Compound  Space group  System  Method  Remark  Result
Ga3Al2P2Sb3  Imm2  -  PBE+D3  -  CBM effective mass 0.06 m_0
rhombohedral Ba2LaTaO6  R-3, no. 148  -  r2SCAN  doubtful: it includes the strain energy of another functional's geometry  E_form -3.40 eV/atom
HfZrSn2O8  P2  -  PBEsol  -  average volume per atom 12.0 Å3/atom
CrTe2  -  atomically thin sheet  HSE06  -  net magnetization 0.82 Bohr magnetons per atom